Computed values

According to GGA-PBEsol, a (110)-oriented surface of CsCl-type RbBr in Pm3̄m (8.6 Å film) (remark: doubtful) has a mean nearest-neighbor separation of 3.538 Å, a film thickness (nucleus to nucleus) of 5.843 Å and a shortest interatomic distance of 3.538 Å.
At the GGA-PBEsol level, a (100)-oriented surface of tetragonal SnInCu₂Au₂ in I4mm (8.0 Å film) shows a mean nearest-neighbor separation of 2.640 Å, a film thickness (nucleus to nucleus) of 6.019 Å and a shortest interatomic distance of 2.522 Å.